| compound | space group | theory | total magnetic moment per atom [μB/atom] |
|---|---|---|---|
| Li2TiGeO5 | P1 | r2SCAN+rVV10 | 0.00 |
| Sr6PdCd2 | P-62m | DFT (PBEsol) | 0.00 |
| Pd3CuIn2 | P-3m1 | DFT (PBEsol) | 0.00 |
| perovskite CaPdH3 | Pm-3m | DFT (PBE) | 0.00 |